Simulation summary

Task: estimate the WC result for ordered Sr0.5Ba0.5O2 in C2/m, monoclinic.
Answer: conduction-band effective mass 0.56 m_0

Q: What does r²SCAN give for Ga5PAs2Sb2 in Imm2, orthorhombic?
A: The conduction-band effective mass is 0.05 m_0.

Task: estimate the r²SCAN result for GaAl3P3Sb in Amm2, orthorhombic.
Answer: conduction-band effective mass 0.17 m_0

Q: What does r²SCAN give for Cs5AgO2Te in P4/mmm, tetragonal?
A: The conduction-band effective mass is 0.58 m_0.

Q: What does HSE06 give for the lithium magnesium aluminum selenide LiMg2AlSe4 in I-4, tetragonal?
A: The conduction-band effective mass is 0.22 m_0.

Task: estimate the r²SCAN result for the potassium rhodium sulfide KRhS2 in R-3m, rhombohedral (remark: doubtful: the gap is so narrow that the bands may be inverted).
Answer: conduction-band effective mass 0.40 m_0

Q: What does HSE06+D3(BJ) give for Pt3SO5 in R3?
A: The conduction-band effective mass is 0.94 m_0.

Task: estimate the r2SCAN+D3(BJ)-ATM result for CIn4Cl6O in R3m, rhombohedral.
Answer: conduction-band effective mass 1.40 m_0